First-principles data

An O atom (neighbours Ga at 1.86 Å (which has 4 O), Ga at 1.87 Å (4 O), Ga at 2.05 Å (5 O), Zn at 2.17 Å (4 O)) in amorphous InGaZnO₄ (pristine, quenched model 7) was studied in r2SCAN (remark: not checked against measurements; a learned potential made the glass), where its O 1s BE shift (initial state only) vs. mean O BE of the defect-free film equals 0.61 eV.